GaCuZr$_{4}$(101) (P4/mcc), 4.1 Å film; EV93; theoretical band gap: 0.00 eV
Mg$_{5}$STe$_{4}$(100) (I$\bar{4}$m2), 6.7 Å film; HSE06 (remark: doubtful: the cells may differ in a second way, such as a distortion that only some of them made, so their differences needn't come from the stated change); theoretical band gap: 2.94 eV
GaZnFe$_{4}$(110) (C2/m), 14.0 Å film; r2SCAN; theoretical band gap: 0.00 eV
ZnHgSeTe(100) (Pmn2$_{1}$), 4.3 Å film; PBEsol; theoretical band gap: 1.79 eV